Simulation summary

| compound | system | method | remark | intrinsic coercive field from the path's steepest slope (forward) [MV/cm] | intrinsic coercive field from the path's steepest slope (backward) [MV/cm] |
|---|---|---|---|---|---|
| Pca21 Sr:HfO2 (6.25% Sr on the cation sublattice, 3.12% compensating V_O on the O sublattice, dopants filling adjacent (001) cation planes in sequence) | uniform switching with interconversion of polar and spacer layers, Hf30Sr2O62 supercell, no external stress | r²SCAN | the same calculation in r2SCAN+rVV10 missed its lab check; real films switch at far lower fields | 12.6 | 9.0 |
| P6_3mc ZnS | stress-free, uniform polarization reversal through the layered hexagonal structure | r²SCAN | the same calculation in r2SCAN+rVV10 missed its lab check; real films switch at far lower fields | 31.1 | 31.2 |
| Ca,W-codoped polar orthorhombic HfO2 (Pca2₁) with 6.25% Ca and 6.25% W on the cation sites | zero stress, single Hf28Ca2W2O64 SQS, homogeneous polarization switching via Pbcm, O ions crossing the cation planes | r²SCAN | the same calculation in r2SCAN+rVV10 missed its lab check; real films switch at far lower fields | 19.0 | 18.5 |
| polar o-ZrO2 with 6.25% of the cations replaced by Ga and 1.56% of the O sites left vacant as compensation | Zr30Ga2O63 SQS (one configuration), (111) film strained biaxially by +1%, collective polarization reversal with role reversal of polar and spacer layers | r²SCAN | the same calculation in r2SCAN+rVV10 missed its lab check; real films switch at far lower fields | 4.5 | 2.0 |